First-principles data

rhombohedral Al₂Li₃ (R3̄m) / r2SCAN (remark: doubtful: it includes the strain energy of another functional's geometry) / ΔHf: -0.19 eV per atom